Simulation summary

CeU$_3$B$_3$C$_5$ (Pmm2) by HSE (remark: doubtful: it includes the strain energy of another functional's geometry) -> mixing enthalpy with respect to Pmm2 U$_4$B$_3$C$_5$ and Pmm2 Ce$_4$B$_3$C$_5$ 0.031 meV atom⁻¹
Ce3UB3C5 (Pmm2) by GGA-PBEsol (remark: doubtful: the cell and its end members may not have kept one structure) -> mixing enthalpy with respect to Pmm2 U$_4$B$_3$C$_5$ and Pmm2 Ce$_4$B$_3$C$_5$ 20.45 meV atom⁻¹